Computed values

Crystal	System	Theory	Remark	Result
a-HfO2-coated WSe2 monolayer	Se atom (bonded to 3 W at 2.52 to 2.53 Å; 3.0 Å from the defect's centre; 1.5 Å into the monolayer WSe2 from the interface) at an O dangling bond (backed by one Hf) (charge -1; 1.0 Å into the amorphous HfO2 from the interface) in a stack	HSE06 ΔSCF on HSE06+D3(BJ) geometries	atoms' shifts narrowly missed their lab check; one small model of the interface	chemical shift of the Se 3d line relative to its mean in defect-free monolayer WSe2 -0.32 eV
zinc monoselenide	Se vacancy next to a H interstitial defect (V(Se)–H(i)), charge -1, atom: Se with 4 Zn at 2.43 to 2.86 Å, 3.7 Å from the defect	r2SCAN ΔSCF	such values missed their lab check, which had only other elements	ΔBE(Se 3d) vs. defect-free bulk -0.53 eV; initial-state component of the selenium 3d XPS chemical shift, referenced to the defect-free host -0.46 eV; ΔE_B(Se 3d) due to final-state effects (vs. the pristine host) -0.07 eV